Simulation summary

With band alignment in G0W0 (on r2SCAN's bands), we obtain for CHS3(001) surface in P21, No. 4 an IP (G0W0, most stable surface) of 6.29 eV and a G0W0 electron affinity of 3.27 eV.
With band alignment in G0W0 (on r2SCAN's bands), we obtain for Rb2CaSnO4(100) surface in I-4, No. 82 (remark: about 1.1 eV less on a face of like energy; a learned potential puts a cut that couldn't be used 0.06 J/m² lower) an IP (G0W0, most stable surface) of 7.95 eV and a G0W0 electron affinity of 2.58 eV.
With band alignment in G0W0 (on r2SCAN's bands), we obtain for RbYO2(0001) surface in P63/mmc, No. 194 an IP (G0W0, most stable surface) of 3.01 eV and a G0W0 electron affinity of -3.26 eV.
With band alignment in G0W0 (on r2SCAN's bands), we obtain for RaBa(O2)2(100) surface in C2/m, No. 12 an IP (G0W0, most stable surface) of 6.05 eV and a G0W0 electron affinity of 1.23 eV.
With band alignment in G0W0 (on r2SCAN's bands), we obtain for ordered Ba6Ga1.5Al0.5TeO12(010) surface in Amm2, No. 38 an IP (G0W0, most stable surface) of 4.43 eV and a G0W0 electron affinity of -0.10 eV.
With band alignment in G0W0 (on r2SCAN's bands), we obtain for Cs3Al2H3F6(01-12) surface in R-3c, No. 167 an IP (G0W0, most stable surface) of 8.24 eV and an electron affinity χ of the lowest-energy surface from G_0W_0 of -0.50 eV.
With band alignment in G0W0 (on r2SCAN's bands), we obtain for LaY2O3(OH)Se(0001) surface in R-3m, No. 166 an IP (G0W0, most stable surface) of 3.58 eV and a G0W0 electron affinity of -0.69 eV.
With band alignment in G0W0 (on r2SCAN's bands), we obtain for the (100) surface of TlV3O8 in P21/m an IP (G0W0, most stable surface) of 7.62 eV and a G0W0 electron affinity of 4.41 eV.
Calculations on the (10-11) surface of Nd2O2(CN2) in P-3m1, No. 164 with band alignment in G0W0 (on r2SCAN's bands) (remark: 4f levels left out) yield an IP (G0W0, most stable surface) of 6.84 eV and an electron affinity χ of the lowest-energy surface from G_0W_0 of 1.23 eV.
With band alignment in G0W0 (on r2SCAN's bands), we obtain for RbLiBa2Th4CO3F12(001) surface in Cmme, No. 67 an IP (G0W0, most stable surface) of 1.86 eV and a G0W0 electron affinity of -2.79 eV.
Calculations on Rb3MgScHfO6(0001) surface in P-6c2, No. 188 with band alignment in G0W0 (on r2SCAN's bands) yield an IP (G0W0, most stable surface) of 2.70 eV and a G0W0 electron affinity of -3.79 eV.
Calculations on ordered Rb0.5K0.5LiO(010) surface in C2/m, No. 12 with band alignment in G0W0 (on r2SCAN's bands) yield an IP (G0W0, most stable surface) of 3.32 eV and a G0W0 electron affinity of -1.77 eV.
With band alignment in G0W0 (on r2SCAN's bands), we obtain for the (010) surface of RaSiN2 in Cmce an IP (G0W0, most stable surface) of 2.58 eV and a G0W0 electron affinity of -1.69 eV.
Calculations on Ba2SrTeO6(001) surface in I4/m, No. 87 with band alignment in G0W0 (on r2SCAN's bands) (remark: from the mean of two faces 0.5 eV apart; about 1.5 eV more on a face of like energy) yield an IP (G0W0, most stable surface) of 6.14 eV and an electron affinity χ of the lowest-energy surface from G_0W_0 of -0.03 eV.
With band alignment in G0W0 (on r2SCAN's bands), we obtain for the (10-11) surface of Y2O2(CN2) in P-3m1 an IP (G0W0, most stable surface) of 7.22 eV and an electron affinity χ of the lowest-energy surface from G_0W_0 of 1.26 eV.
With band alignment in G0W0 (on r2SCAN's bands), we obtain for BaSiN2(010) surface in Cmce, No. 64 an IP (G0W0, most stable surface) of 2.72 eV and a G0W0 electron affinity of -1.91 eV.
Calculations on ordered Ba0.5Sr0.5O(10-14) surface in R-3m, No. 166 with G₀W₀@r2SCAN, with the vacuum from r2SCAN yield an IP (G0W0, most stable surface) of 4.80 eV and a G0W0 electron affinity of 0.18 eV.
With band alignment in G0W0 (on r2SCAN's bands), we obtain for the (11-20) surface of Na12CaO7 in R-3 an IP (G0W0, most stable surface) of 4.26 eV and a G0W0 electron affinity of 0.27 eV.
Calculations on Ca(SCN)2(100) surface in C2/c, No. 15 with band alignment in G0W0 (on r2SCAN's bands) yield an IP (G0W0, most stable surface) of 8.17 eV and an electron affinity χ of the lowest-energy surface from G_0W_0 of 2.13 eV.
Calculations on the (130) surface of Sr2SbO2(PO4) in Cmc21, No. 36 with G₀W₀@r2SCAN, with the vacuum from r2SCAN yield an IP (G0W0, most stable surface) of 6.50 eV and a G0W0 electron affinity of 1.46 eV.
With band alignment in G0W0 (on r2SCAN's bands), we obtain for Li3Ba3LaSm2O9(110) surface in C2221, No. 20 (remark: 4f levels left out) an IP (G0W0, most stable surface) of 5.07 eV and a G0W0 electron affinity of 0.05 eV.
Calculations on Ra2Ba2O(O2)3(010) surface in Cmmm, No. 65 with band alignment in G0W0 (on r2SCAN's bands) (remark: from the mean of two faces 0.6 eV apart; about 0.5 eV less on a face of like energy; the crystal distorts in a learned potential) yield an IP (G0W0, most stable surface) of 4.65 eV and a G0W0 electron affinity of 0.35 eV.
Calculations on LaAcN2(010) surface in Pc, No. 7 with band alignment in G0W0 (on r2SCAN's bands) yield an IP (G0W0, most stable surface) of 3.00 eV and a G0W0 electron affinity of 1.70 eV.
Calculations on Ca3WO6(11-20) surface in R-3, No. 148 with band alignment in G0W0 (on r2SCAN's bands) (remark: from the mean of two faces 0.8 eV apart; about 0.6 eV less on a face of like energy) yield an IP (G0W0, most stable surface) of 6.72 eV and an electron affinity χ of the lowest-energy surface from G_0W_0 of 1.13 eV.